Formula; Space group; Method; Remark; Enthalpy of formation [eV per atom]
monoclinic ordered ReS0.5Se0.25Te1.25; #6; PBE; doubtful: it includes the strain energy of another functional's geometry; -0.03